DFT results

We ran RPBE on N solute at the fcc Rh Σ7 (321)[-111] STGB (segregant areal density 1.23 nm^-2) (remark: the same calculation in r2SCAN missed its lab check) and found that its lowest segregation energy E_seg,min with respect to the most stable solute site in bulk Rh (negative if bound) is -0.85 eV.